Crystal  Symmetry  System  Functional  Remark  Result
Mo4AlRuN2  P-6m2  1 + 1 superlattice  rMS-RPBEl  -  mean density of states in a window of roughly ±0.4 eV centred on E$_F$ 0.664 states/eV per atom
SrCu$_2$O$_2$  I4$_1$/amd, No. 141  -  vdW-DF2  -  volume per atom 16 Å3/atom
TiNbPt$_2$Si$_2$  Pmc2$_1$, No. 26  periodic 1/1 multilayer  BEEF-vdW  doubtful: the average over energy may be far from the value at the Fermi level itself, and can even change the other way  mean density of states in a window of roughly ±0.4 eV centred on E$_F$ 0.552 states/eV per atom
SnGeO$_4$  I$\bar{4}$m2, No. 119  periodic 1/1 multilayer  rigid-ion Morse (force field)  -  volume per atom 12 Å3/atom
SiP  -  2D sheet  vdW-DF3-opt2  -  formation energy per atom -0.1 eV atom⁻¹
TaPd$_5$  C2/m, No. 12  -  OFR2  doubtful: it includes the strain energy of another functional's geometry  formation energy per atom -0.4 eV atom⁻¹
Hf2Sn2S2Se5Te  P3m1  2 + 2 superlattice  HSE06+D3(BJ)  -  calculated energy gap 0.0 eV
TaNb$_2$In  P2/m, No. 10  periodic 1/1 multilayer  DFT (PBEsol)  -  mean density of states in a window of roughly ±0.4 eV centred on E$_F$ 0.718 states/eV per atom
Ru$_2$BiSb  Pmc2$_1$, No. 26  periodic 1/1 multilayer  DFT (r2SCAN)  -  formation energy per atom 0.1 eV atom⁻¹
Ni₂RuFeV₂Hf₂  Pmm2, No. 25  SL with (m, n) = (1, 1)  DFT (PBEsol)  -  volume per atom 14 Å3/atom
ZrSnS4  C2/m  -  BEEF-vdW  -  threshold energy for strong absorption (10 per micrometer) 1.643 eV; reflectance R at λ = 589 nm 33.28 %; refractive index at 589 nm 3.196; imaginary refractive index (589 nm) 1.246; refractive index at 193 nm 2.152; imaginary refractive index (193 nm) 2.347
GeInBiSe  P3m1, No. 156  -  TM  doubtful: it includes the strain energy of another functional's geometry  formation energy per atom -0.1 eV atom⁻¹